{"compound": "SiF₄ on the bare In₀.₅Ga₀.₅As(110) surface", "system": "non-dissociative adsorption, θ = 0.69 nm⁻²", "method": "r2SCAN+rVV10", "remark": "the alloy is an ordered stand-in", "slab deformation energy [eV]": 0.01, "molecular deformation energy on adsorption [eV]": 0.01, "interaction energy between the distorted adsorbate and distorted surface [eV]": -0.44, "non-local dispersion part of the adsorption energy [eV]": -0.20, "adsorption ΔZPE [eV]": 0.01, "highest-frequency harmonic mode of the adsorbate [cm^-1]": 1030}
{"compound": "W(CO)6 adsorbed on α-cristobalite SiO2(101) with 4.9 F per nm²", "system": "coverage 0.61 per nm², intact", "method": "r2SCAN+rVV10", "slab deformation energy [eV]": 0.01, "molecular deformation energy on adsorption [eV]": 0.01, "interaction energy between the distorted adsorbate and distorted surface [eV]": -0.55, "non-local dispersion part of the adsorption energy [eV]": -0.35}
{"compound": "SiHCl3 adsorbed on fluorinated rutile SnO2(110), with 4.7 terminal F and 4.7 bridging F per nm²", "system": "coverage 0.78 per nm², intact", "method": "r2SCAN+rVV10", "remark": "at best metastable, as a reacted form is lower in r2SCAN+rVV10", "slab deformation energy [eV]": 0.01, "molecular deformation energy on adsorption [eV]": 0.00, "interaction energy between the distorted adsorbate and distorted surface [eV]": -0.44, "non-local dispersion part of the adsorption energy [eV]": -0.31, "adsorption ΔZPE [eV]": 0.01, "highest-frequency harmonic mode of the adsorbate [cm^-1]": 2300}
{"compound": "Pt(MeCp)Me3 adsorbed on bare monoclinic HfO2(001)", "system": "coverage 0.95 per nm², intact", "method": "r2SCAN+rVV10", "remark": "partly dissociated, with a bond stretched by over 18%; the surface is metastable, as it has a lower form; a bond of the surface opens", "slab deformation energy [eV]": 1.75, "molecular deformation energy on adsorption [eV]": 2.37, "interaction energy between the distorted adsorbate and distorted surface [eV]": -6.68, "non-local dispersion part of the adsorption energy [eV]": -0.88}
{"compound": "OH adsorbed on F-terminated Si(111), with one F on each top Si atom", "system": "non-dissociative adsorption, θ = 0.87 nm⁻²", "method": "r2SCAN+rVV10", "remark": "an idealized termination; a bond of the surface opens", "slab deformation energy [eV]": 2.05, "molecular deformation energy on adsorption [eV]": 0.01, "interaction energy between the distorted adsorbate and distorted surface [eV]": -4.64, "non-local dispersion part of the adsorption energy [eV]": -0.11, "adsorption ΔZPE [eV]": 0.13, "highest-frequency harmonic mode of the adsorbate [cm^-1]": 3771}
{"compound": "XeF2 adsorbed on GaN(0001), with NH2 on three in four of the top Ga atoms and NH3 on the rest", "system": "coverage 0.95 per nm², intact", "method": "r2SCAN+rVV10", "remark": "the slab has an unscreened polarization field; at best metastable, as a reacted form is lower in r2SCAN+rVV10", "slab deformation energy [eV]": 0.01, "molecular deformation energy on adsorption [eV]": 0.00, "interaction energy between the distorted adsorbate and distorted surface [eV]": -0.35, "non-local dispersion part of the adsorption energy [eV]": -0.18, "adsorption ΔZPE [eV]": 0.01, "highest-frequency harmonic mode of the adsorbate [cm^-1]": 536}
{"compound": "hexafluorobutadiene adsorbed on chlorinated rutile TiO2(110), with 2.6 terminal Cl and 2.6 bridging Cl per nm²", "system": "non-dissociative adsorption, θ = 0.87 nm⁻²", "method": "r2SCAN+rVV10", "slab deformation energy [eV]": 0.10, "molecular deformation energy on adsorption [eV]": 0.07, "interaction energy between the distorted adsorbate and distorted surface [eV]": -1.25, "non-local dispersion part of the adsorption energy [eV]": -0.54}
{"compound": "Si(OEt)4 adsorbed on a free monolayer of WS2", "system": "coverage 0.72 per nm², intact", "method": "r2SCAN+rVV10", "slab deformation energy [eV]": 0.00, "molecular deformation energy on adsorption [eV]": 0.03, "interaction energy between the distorted adsorbate and distorted surface [eV]": -0.74, "non-local dispersion part of the adsorption energy [eV]": -0.57}